| Crystal | Case | Theory | Remark | ¹⁷O quadrupole coupling constant (C_Q) [MHz] |
|---|---|---|---|---|
| InGaZnO₄ in a low-density amorphous state at 5.24 g/cm³ | O atom (bonded to 1 In, 1 Ga and 2 Zn; 3.01 Å from the defect) at an O vacancy holding one H (charge +1; as H on metal; the missing O was bonded to 1 Ga and 2 Zn; nearest metals Ga at 1.9 Å, Zn at 2.1 Å, Zn at 2.2 Å, Zn at 3.0 Å and Ga at 3.0 Å) | HSE06 on r2SCAN geometries | such values missed their lab check; a learned potential made the glass; includes a lasting rearrangement of the glass | -1.81 |